Calculated properties

[DFT-r2SCAN] RbIrS₂ in R3m, #160: hot-electron cooling rate via polar phonon emission = 0.447 eV/ps, hot-electron polar optical phonon emission time = 27.9 fs, m_e* (hot electrons) = 0.517 m_0, power loss per hot hole to polar phonons = 0.738 eV/ps, hot-hole Fröhlich scattering time for phonon emission = 17.1 fs, m* of hot holes = 1.173 m_0
[DFT-HSE06] Ba3Nb6Si4O26 in P-62m: theoretical lowest direct bandgap = 3.87 eV